Simulation summary

Calculations on the (110) face of Sc₂GaTe (Cmcm) (film 8.0 angstroms in thickness) with MS0 yield a mean density of states in a window of roughly ±0.2 eV centred on EF of 0.850 states/eV per atom.
Calculations on a sheet of BiSbSe2Te (P21/m) (1 layer) with DFT (LDA) yield an ionization potential (IP) of 5.80 eV.
Calculations on Mg₅Si₃ (I4/mcm) with DFT-r2SCAN yield a mean density of states in a window of roughly ±0.4 eV centred on EF of 0.291 states/eV per atom.
Calculations on a substitutional Cu impurity at the Zn site in Mg₂SnZnO₄ (Pmm2) (1 in every 4 substituted) with HSE06+D3(BJ) (remark: doubtful: it includes the strain energy of another functional's geometry) yield a substitutional energy of 1.95 eV.